We ran hybrid DFT (HSE06) on ScPd4Au3 (I4/mmm) and found that its calculated electronic band gap is 0.00 eV.
When a (001) film of TiPdP (about 11 Å thick (on the ordered crystal's own axes), with Hf for the outermost Ti) is calculated with DFT (r2SCAN), the calculated electronic band gap is 0.00 eV.
We ran DFT (PBEsol) on La3TiBi5 (P63/mcm) and found that its calculated electronic band gap is 0.00 eV.
When InGeBr3 (R-3) is calculated with hybrid DFT (HSE06), the calculated electronic band gap is 2.07 eV.